Calculated properties

Crystal  System  Theory  Remark  Result
SiCl3N(CH3)2 adsorbed on Si-terminated Mo3Si(110)  -  rev-vdW-DF2  an adsorbed state has a lower form, perhaps behind a barrier  minimum bond length from adsorbed-species chlorine to surface molybdenum 2.94 Å; C-N bond length of the adsorbed species 1.47 Å; N-Si bond length of the adsorbed species 1.72 Å; max. Si-Cl bond length (adsorbate) 2.07 Å
Cl2 adsorbate on the clean (110) surface of molybdenum  coverage 0.89 per nm², reacted: split into 2 × Cl (on Mo), 1 Cl-Cl bond opened  rev-vdW-DF2  -  min. d(Cl–Mo), adsorbate Cl to surface Mo 2.50 Å